Computed values

chlorinated monoclinic HfO₂(1̄11) surface with 2.3 terminal and 6.9 bridging Cl atoms per nm², reaction Mo(CO)6 → Mo(CO)5* + CO, 1.31 nm² cell, gas at 10 Pa / transition-state theory on optB88-vdW//r2SCAN+rVV10 (remark: r2SCAN+rVV10 missed its lab check on sticking probabilities; includes the strain of a crowded layer) / Arrhenius activation energy of the reaction from the adsorbed state (250 °C): 1.41 eV / log10 of the rate constant of the reaction from the adsorbed state in s⁻¹ (250 °C): 0.4 / log10 of the reverse rate constant in s⁻¹ (250 °C): 7.5 / log10 of the reaction probability per collision (250 °C): -11.8
methylated a-SiO₂ slab modeling SiOCH, bearing 2.8 Si-CH₃ groups and 1.4 OH groups per nm², reaction O-H* + Ru(tmm)(CO)3 → O-Ru(CO)3(tmm·H)* (Ru(tmm)(CO)3 = tricarbonyl(trimethylenemethane)ruthenium) at a full inhibitor layer of (3-aminopropyl)triethoxysilane (bound by APTES + H* → SiC7H18NO2* + C2H6O; 0.7 per nm²), 1.45 nm² cell, gas at 10 Pa / transition-state theory on HSE06-D3(BJ)//r2SCAN+rVV10 (remark: not checked against measurements; one patch of a glass that a learned potential made; the slab may have a lower form; with estimated vibrations) / Arrhenius activation energy of the reaction from the adsorbed state (250 °C): 1.69 eV / log10 of the rate constant of the reaction from the adsorbed state in s⁻¹ (250 °C): -3.2 / log10 of the reverse rate constant in s⁻¹ (250 °C): 3.7 / log10 of the forward rate per site in s⁻¹, ignoring the reverse reaction (250 °C): -10.6